First-principles data

With r2SCAN+rVV10, we obtain for the PtSe₂/HfNCl vdW heterojunction an interlayer binding energy of 12.9 meV Å⁻², a separation between the two sheets of 3.47 Å and an interfacial dipole of 0.104 eV.